MnZr₂Se₄ in C2/m, species: Si by r2SCAN meta-GGA => energy released on reacting with solid Si 0.51 eV per Si atom, relative mass increase Δm/m_0 for the first Si uptake step 1.8 %